With DFT-HSE06, we obtain for the (11-20) surface of LaTiSbO6 (space group P312) (ending in 2 O over O, from the bulk band edges) an electron affinity of 3.60 eV.

Calculations on Na3GaS3 (10-2) (space group P21/c) (terminated by Na over Na, from the bulk band edges) with DFT-r2SCAN yield an electron affinity of 1.27 eV.

Calculations on Rb2TeSe2 (010) (space group Cmc21) (terminated by Rb over Rb and 2 Se, from the bulk band edges) with r²SCAN+rVV10 yield an electron affinity of 2.19 eV.

Calculations on the (001) surface of Th2O(PO4)2 (space group Cmce) (ending in O over P, from the bulk band edges) with DFT-r2SCAN yield an electron affinity of 3.38 eV.

Calculations on Sr2MnGe2O7 melilite (100) (terminated by O over Sr, from the bulk band edges) with DFT-HSE06 yield an electron affinity of 3.05 eV.

Calculations on the (001) surface of CoSbS (space group Pbca) (ending in S over Co, from the bulk band edges) with DFT-HSE06 yield an electron affinity of 4.28 eV.

With r²SCAN+U+rVV10, we obtain for CdCl2-type NiI2 (10-110) (terminated by I over Ni, from the bulk band edges) an electron affinity of 4.41 eV.

Calculations on Mg5CdO6 (111) (space group C2/m) (terminated by Mg2O over O, from the bulk band edges) with DFT-r2SCAN yield an electron affinity of 1.33 eV.

With DFT-HSE06, we obtain for NaLiCO3 (010) (space group P1) (terminated by Li over 2 Li, from the bulk band edges) an electron affinity of 0.22 eV.

Calculations on SrTa2O6 (010) (space group C2/m) (terminated by SrTa2O6 over SrTa2O6, from the bulk band edges) with DFT-HSE06 yield an electron affinity of 1.92 eV.

Calculations on LaIr3Si7 (10-11) (space group R-3c) (terminated by Si over IrSi, from the bulk band edges) with DFT-r2SCAN yield an electron affinity of 4.04 eV.

With DFT-HSE06, we obtain for La2BiCuS5 (100) (space group Pnma) (terminated by S over Bi, from the bulk band edges) an electron affinity of 3.79 eV.

Calculations on Ba4Si2Te5Se3 (100) (space group P1) (terminated by Se (out of TeSe) over Ba2SiTe2 and 2 Se, from the bulk band edges) with DFT-HSE06 yield an electron affinity of 3.35 eV.

Calculations on the (01-120) surface of CdGa4Sb4S (space group R3m) (ending in CdS over Ga4Sb4, from the bulk band edges) with DFT-HSE06 yield an electron affinity of 4.03 eV.

Calculations on TiGe2O6 (100) (space group C2/c) (terminated by a half-occupied layer of O over Ge, a half-occupied layer of O and O, from the bulk band edges) with DFT-HSE06 yield an electron affinity of 4.09 eV.

With DFT-r2SCAN, we obtain for SrAl2O4 (10-10) (space group P63) (terminated by 2 O over O, from the bulk band edges) an electron affinity of 1.67 eV.

With DFT-HSE06, we obtain for the (0001) surface of CaPdTeO6 (space group P-31c) (ending in half a plane of Ca over 3 O, from the bulk band edges) an electron affinity of 2.37 eV.

Calculations on MgHgCd2S4 (101) (space group I-42m) (terminated by a half-occupied layer of Hg over S, from the bulk band edges) with DFT-HSE06 yield an electron affinity of 4.89 eV.

Calculations on FeAl3 (111) (space group P42/mnm) (terminated by a half-occupied layer of Al over Al, from the bulk band edges) with DFT-r2SCAN yield an electron affinity of 4.15 eV.

Calculations on AgGeTaO5 (001) (space group C2/c) (terminated by a half-occupied layer of AgGeO over O, from the bulk band edges) with DFT-HSE06 yield an electron affinity of 4.19 eV.

With DFT-HSE06, we obtain for Mo2Se3S (0001) (space group P-6m2) (terminated by Se over Mo, Se, Se, Mo, Se and Se, from the bulk band edges) an electron affinity of 4.72 eV.

With DFT-r2SCAN, we obtain for the (001) surface of Sr2MgRhO6 (space group I4/m) (ending in MgRhO4 over Sr2O2, from the bulk band edges) an electron affinity of 5.51 eV.

Calculations on the (001) surface of C8H12Cu2O8P2 (space group P21/c) (ending in H (out of H2P) over H (out of HO), HO, half a plane of C, O (out of HO), HP (out of H2P) and CH, from the bulk band edges) with r²SCAN+rVV10 yield an electron affinity of 5.34 eV.

With DFT-r2SCAN, we obtain for La3CuO6 (012) (space group P2/m) (terminated by O over O and LaO, from the bulk band edges) an electron affinity of 4.59 eV.

With DFT-r2SCAN, we obtain for Ba5V5O14 (01-11) (space group P-3m1) (terminated by Ba over Ba and O, from the bulk band edges) an electron affinity of 1.66 eV.

With DFT-r2SCAN, we obtain for Lu2ZnO4 (311) (space group C2/m) (terminated by ZnO (out of ZnO4) over 3 O (out of ZnO4) and 2 Lu, from the bulk band edges) an electron affinity of 2.77 eV.

Calculations on BaB4O7 (101) (space group Pnma) (terminated by B2O3 over BaO2, from the bulk band edges) with DFT-r2SCAN yield an electron affinity of -0.85 eV.

Calculations on stannite-type Cu2HgGeS4 (001) (terminated by a half-occupied layer of Cu over 2 S, from the bulk band edges) with DFT-HSE06 yield an electron affinity of 4.30 eV.

Calculations on Bi2(SO4)3 (20-1) (space group C2/c) (terminated by O over O and 2 O, from the bulk band edges) with DFT-HSE06 yield an electron affinity of 3.27 eV.

With DFT-HSE06, we obtain for La3MnGa5O14 (10-10) (space group P321) (terminated by O over La, from the bulk band edges) an electron affinity of 3.20 eV.

Calculations on Cu2GeO3 (010) (space group Cc) (terminated by O over Cu, from the bulk band edges) with DFT-r2SCAN yield an electron affinity of 4.54 eV.

With DFT-r2SCAN, we obtain for rutile MgF2 (101) (space group P42/mnm) (terminated by F over Mg, from the bulk band edges) an electron affinity of 1.33 eV.